Computed values

1. tungstenite (WS2) (P6_3/mmc), point defect Pb_W, 1 out of 8: DD-r²SCANH (remark: doubtful: the moment doesn't fit the electron count, so bands are partly filled on this k-mesh) net spin moment of the cell 1 μB, largest spin moment on one atom 0.212 μB
2. Al7P6As (Imm2), Si substituting for Al (site 1 of 4), 1 in 14: GGA-PBEsol (remark: doubtful) net spin moment of the cell 0.287 μB, largest spin moment on one atom 0.013 μB
3. YSeF (P-6m2), point defect As_Se, 5.56% As substitution: r²SCAN net spin moment of the cell 1 μB
4. Rb2KTlI4 (P2/m), neutral point defect Tl_i, supercell of 32 atoms: r²SCAN net spin moment of the cell 1 μB, largest spin moment on one atom 0.199 μB